Calculated properties

When a (100)-oriented surface of Ta9Nb2 (space group #12) (7.7 Å thin film) is calculated with r2SCAN+SOC, the surface energy σ is 2.9 J m-2.

When a (110)-oriented surface of AuCu4 (space group #139) (5.8 Å thin film) is calculated with PET-MAD-S 1.6 (machine-learned potential), the surface energy σ is 1.5 J m-2. As measured, Cu0.8Au0.2 (alloy) has a mean surface energy of 1.16 J/m² (1123 K).

We ran DFT (LDA) on a (010)-oriented surface of Pb3SnSe4 (space group #12) (6.4 Å thin film) (remark: doubtful: it includes the strain energy of another functional's geometry) and found that its surface energy σ is 0.6 J m-2.

When the (100) surface of La2RhAl4Ge2 (space group I4/mmm) (8.5 Å film) is calculated with DFT (r2SCAN), the surface energy σ is 1.2 J m-2.

When the (001) surface of Y2RhAl4Ge2 (space group I4/mmm) (9.8 Å film) is calculated with hybrid DFT (HSE06) (remark: doubtful: it includes the strain energy of another functional's geometry), the surface energy σ is 1.0 J m-2.

When a (001)-oriented surface of Fe2Pt2Ni5 (space group #12) (12.5 Å thin film) is calculated with MACE-MPA-0 (machine-learned potential), the surface energy σ is 1.7 J m-2.

When a (001)-oriented surface of TaNi4P2 (space group #136) (7.0 Å thin film) is calculated with r2SCAN+rVV10 (remark: doubtful: it includes the strain energy of another functional's geometry), the surface energy σ is 2.5 J m-2.

We ran HSE03 on a (10-11)-oriented surface of Mo3N2 (space group #167) (8.3 Å thin film) (remark: doubtful: it includes the strain energy of another functional's geometry) and found that its surface energy σ is 2.3 J m-2.

We ran DFT (PBEsol) on a (100)-oriented surface of NiIn3 (space group #136) (6.8 Å thin film) and found that its surface energy σ is 0.9 J m-2.

We ran hybrid DFT (HSE06) on the (100) surface of BaCoO3 (space group Cmcm) (11.4 Å film) (remark: doubtful: it includes the strain energy of another functional's geometry) and found that its surface energy σ is 0.6 J m-2.

We ran DFT (r2SCAN) on a (010)-oriented surface of ordered Sn0.4Ge0.6Se0.2Te0.8 (space group #44) (12.0 Å thin film) (remark: doubtful: it includes the strain energy of another functional's geometry) and found that its surface energy σ is 0.1 J m-2.

When the (010) surface of MgAgCl3 (space group P21/m) (13.0 Å film) is calculated with BEEF-vdW (remark: doubtful: it includes the strain energy of another functional's geometry), the surface energy σ is 0.2 J m-2.

When a (010)-oriented surface of Hf2S3 (space group #12) (5.3 Å thin film) is calculated with WC (remark: doubtful: it includes the strain energy of another functional's geometry), the surface energy σ is 0.8 J m-2.

When the (010) surface of Ca2MnO4 (space group Pbam) (13.9 Å film) is calculated with DFT (PBEsol), the surface energy σ is 1.6 J m-2.

When the (001) surface of YNi2Zn (space group Pmma) (19.6 Å film) is calculated with hybrid DFT (HSE06) (remark: doubtful: it includes the strain energy of another functional's geometry), the surface energy σ is 0.9 J m-2.

We ran hybrid DFT (HSE06) on the (100) surface of Pd7SnGe2 (space group I4/mmm) (4.0 Å film) (remark: doubtful: it includes the strain energy of another functional's geometry) and found that its surface energy σ is 1.2 J m-2.

When the (10-10) surface of Ti2Co3Si (space group P63/mmc) (4.1 Å film) is calculated with DFT (PBEsol), the surface energy σ is 2.9 J m-2.

We ran GAM on a (110)-oriented surface of KLiO (space group #64) (12.8 Å thin film) (remark: doubtful: it includes the strain energy of another functional's geometry) and found that its surface energy σ is 0.4 J m-2.

We ran DFT (PBEsol) on a (001)-oriented surface of Sc2SbSe (space group #62) (13.4 Å thin film) and found that its surface energy σ is 1.4 J m-2.

We ran DFT (PBEsol) on a (11-20)-oriented surface of BaLaPd2Ga2 (space group #164) (4.5 Å thin film) and found that its surface energy σ is 0.9 J m-2.

We ran DFT (r2SCAN) on a (100)-oriented surface of Ag2CuSbTe4 (space group #121) (6.2 Å thin film) and found that its surface energy σ is 0.4 J m-2.

When the (110) surface of TiNbMoAl (space group P4mm) (9.2 Å film) is calculated with PET-OMat-S (machine-learned potential), the surface energy σ is 2.1 J m-2.

We ran DFT (LDA) on a (110)-oriented surface of MgSc2Co (space group #123) (8.8 Å thin film) (remark: doubtful: it includes the strain energy of another functional's geometry) and found that its surface energy σ is 1.3 J m-2.

We ran DFT (LDA) on the (101) surface of Co2ZnAl3 (space group P4/mmm) (5.5 Å film) (remark: doubtful: it includes the strain energy of another functional's geometry) and found that its surface energy σ is 2.2 J m-2.